Calculated properties

the reaction NO* → N* + O* on Rh(211) by harmonic transition-state theory on rev-vdW-DF2 (remark: this method missed its lab check on barriers) -> log10 of the forward rate constant in s⁻¹ (200 °C) 6.4, log10 of the forward rate constant in s⁻¹ (300 °C) 7.4, log10 of the forward rate constant in s⁻¹ (400 °C) 8.1, log10 of the backward rate constant in s⁻¹ (300 °C, per site at unit coverages) -1.2
Al adatom on Al-terminated L12 Al3Sc(110), unreconstructed surface, lowest-energy termination by r²SCAN + transition-state theory with r²SCAN vibrations (remark: this method missed its lab check on pure metals' adatoms) -> log10 of the defect's own diffusion coefficient in cm²/s at 300 °C (along [001]) -10.6, log10 of the surface mass-transport diffusivity δD in cm³/s at 100 °C (along [001], stoichiometric crystal) -26.2, log10 of the surface mass-transport diffusivity δD in cm³/s at 300 °C (along [001], stoichiometric crystal) -20.2, log10 of the surface mass-transport diffusivity δD in cm³/s at 400 °C (along [001], stoichiometric crystal) -18.5
the aqueous cleavage of the Si-Si bond of SiH3-SiH3 (a cluster model of silicon) by HF with H3O⁺, 3 further explicit waters, etchant at 1 mol/L, its parts already together, direct path with no adduct by ωB97M-V/C-PCM//B3LYP-D4 (remark: this method missed its lab check) -> Gibbs energy barrier at 25 °C (largest rise from the reactants or any minimum reached first) 155.9 kJ/mol, log10 of the Eyring rate per bond in s⁻¹ (25 °C, 1 mol/L of preassociated etchant) -14.5
Si-Si scission by HF(aq) (Si model cluster: SiF3-SiH3), associative pathway, 3 additional explicit waters, etchant concentration 1 mol/L by PBE0-D3(BJ)/SMD//B3LYP-D4 (remark: this method missed its lab check) -> Gibbs energy of the reactant complex relative to the separated reactants (25 °C) 28.3 kJ/mol, Gibbs energy of the first transition state relative to the separated reactants (Si-F forms and 2 H transfers, 25 °C) 31.9 kJ/mol, Gibbs energy of the intermediate relative to the separated reactants (adduct, 25 °C) 12.0 kJ/mol, Gibbs energy of the second transition state relative to the separated reactants (Si-O forms, Si-Si breaks and H transfer, 25 °C) 106.4 kJ/mol, Gibbs energy of the product complex relative to the separated reactants (25 °C) -83.5 kJ/mol
α-cristobalite SiO2(101) surface with 4.9 single silanol groups per nm², surface O atom (bonded to Si, and to Si of the adsorbate; 0.3 Å below the adsorbate-free surface's top heavy atom) beside the adsorbed product of the step O-SiH3* + O3 → O-SiH2(OOOH)* (earlier: SiH3(NiPr2) binds at O-H and loses NiPr2 as HNiPr2), adsorbed at an areal density of 0.61/nm² by r²SCAN on r²SCAN+rVV10 geometries (remark: the product may have lower forms) -> Bader charge of O (ground state) -1.63 e, Bader charge of O (with the core hole, counting its charge) -0.92 e
gas-phase reaction between SiH2Cl2 and atomic O yielding SiHCl2 and OH by abstraction by PBE0-D3(BJ)//ωB97X-D3(BJ) -> reaction enthalpy at 298 K -59.2 kJ/mol
perovskite-type BaSnO3, (110) film at +2% biaxial strain, space group Ibam by DFT (PBEsol) (remark: not checked against measurements; its symmetry isn't settled) -> lowest zone-center optical phonon (20-atom cell, no LO-TO splitting) 23 cm-1, highest zone-center optical phonon (20-atom cell, no LO-TO splitting) 694 cm-1
Si(100)(2×1) saturated with one OH/H pair per dimer (all OH on one side of the row), reaction O-H* + MoO2Cl2 → O-MoO2Cl* + HCl, cell footprint 1.18 nm², gas pressure set to 10 Pa by transition-state theory on optB88-vdW//r²SCAN+rVV10 (remark: r2SCAN+rVV10 missed its lab check on sticking probabilities) -> log10 of the net rate per site in s⁻¹, ignoring competing reactions (150 °C) 2.4, log10 of the net rate per site in s⁻¹, ignoring competing reactions (250 °C) 1.7, log10 of the net rate per site in s⁻¹, ignoring competing reactions (350 °C) 1.3, log10 of the net rate per site in s⁻¹, ignoring competing reactions (450 °C) 1.0
N on C's site with added H near the interface of SiO2 on 4H-SiC(11-20), distance 2.4 Å from interface 1 into 4H-SiC by DFT (r2SCAN) (remark: one site in one model; the passivant doesn't stay bonded at the defect; this method missed its lab check) -> C-H bond length (charge state 0) 1.094 Å, harmonic C-H stretch wavenumber (charge state 0) 3016 cm-1, anharmonic C-H stretch wavenumber (charge state 0) 2881 cm-1, harmonic C-D stretch wavenumber (charge state 0) 2214 cm-1, anharmonic C-D stretch wavenumber (charge state 0) 2141 cm-1
a shorted capacitor of tetragonal (P4mm) BaTiO3 (001) between Au(001) electrodes, 16 cation planes thick, ending in TiO2 below and BaO above, fcc Au strained to fit the film, abrupt single-domain model, polarized toward the top interface, reached by spontaneous reversal from the opposite polarity by r²SCAN+rVV10 (remark: the same calculation in HSE06 missed its lab check; sensitive to the k-mesh; a band edge is near the Fermi level in r2SCAN+rVV10, so carriers may spill into the film) -> electron barrier (interface that the polarization points away from) 0.20 eV, electron barrier (interface that the polarization points toward) 0.39 eV, hole barrier (interface that the polarization points away from) 2.03 eV, hole barrier (interface that the polarization points toward) 1.84 eV
bare TiN(100) surface, Si atom (bonded to N and 3 C) of intact adsorbed SiMe3(NMe2), adsorbed at an areal density of 0.86/nm² by RPBE ΔSCF on r²SCAN+rVV10 geometries (remark: its lab check passed, but had no case like this; the hole is probably overscreened in this small cell) -> core-level Si 2p3/2 binding energy (from the Fermi level, calibrated to one measured line) 102.40 eV
the reaction CH3NCH* → CH3N* + CH* on Si-terminated CoSi2(111) by RPBE//rev-vdW-DF2 -> activation barrier from the adsorbed reactant 1.59 eV
aqueous cleavage of the Si-F bond of Si(OSiH3)3-F (a cluster model of fluorinated SiO2) by water, +3 explicit H2O, pure H2O, associative by ωB97M-V/SMD//B3LYP-D4 (remark: this method missed its lab check) -> Gibbs energy of the fourth transition state relative to the separated reactants (Si-F breaks and 2 H transfers, 25 °C) 66.2 kJ/mol, Gibbs energy of the product complex relative to the separated reactants (25 °C) 35.7 kJ/mol
body-centered cubic W(110) with one adsorbed Ti atom in each surface cell, 114 Å² surface supercell by DFT (r2SCAN) -> mean W-Ti bond length between added atoms and the substrate 2.71 Å
In-Ga-Zn oxide (amorphous, 4:1:1 metal atomic ratio), O atom (bonded to 3 In; 3.46 Å from the defect) at an O vacancy holding two H (charge 0; as two H on metals; the missing O was bonded to 4 In; nearest metals In at 2.2 Å, In at 2.2 Å, In at 2.2 Å, In at 2.3 Å and In at 3.7 Å) by DFT (r2SCAN) (remark: not checked against measurements; a learned potential made the glass; includes a lasting rearrangement of the glass; with the core hole its sign may differ) -> initial-state O 1s binding-energy shift (relative to its element's mean in the defect-free film) -0.66 eV, initial-state O 1s binding-energy shift (relative to the same atom without the defect) -0.22 eV
elementary step CH3CH2CHCH2* + * → CH3CHCHCH2* + H* on Mo(110) by optB88-vdW//rev-vdW-DF2 (remark: not checked against measurements) -> reaction energy (each species adsorbed separately) -0.50 eV